DFT results

| crystal | symmetry | system | method | remark | mean density of states in a window of roughly ±0.4 eV centred on E_F [states/eV per atom] |
|---|---|---|---|---|---|
| orthorhombic Ti3Cu4Al | Pmm2 | - | r2SCAN | - | 0.626 |
| orthorhombic copper germanium sulfide | Imm2 | substitutional tin impurity at the sulfur site (next to 2 Cu and 2 Ge), 1 in 15 | TM | doubtful: the average over energy may be far from the value at the Fermi level itself, and can even change the other way | 0.185 |
| monoclinic InGa4P2N2Sb | Cm | - | PBEsol | doubtful | 0.099 |
| TaTi5C4Si2 | P-3m1 | W substituting for Ti (site 1 of 3), 1 in 20 | r2SCAN | - | 0.316 |
| triclinic Pt2Se3Te | P1 | neutral platinum vacancy (next to 3 Se and 3 Te), 36-atom cell | HISS | - | 0.162 |
| β-MoGe2 | I4/mmm | Al substituting for Ge, 1 in 18 | PBEsol | - | 0.277 |
| tetragonal TiHfCN | P4/mmm | neutral carbon interstitial, 32-atom cell | PBEsol | - | 0.289 |
| hexagonal TiNiSi | P-62m | substitutional gallium impurity at the silicon site (next to 3 Ni and 6 Ti), 1 in 9 | HSE12s | - | 0.408 |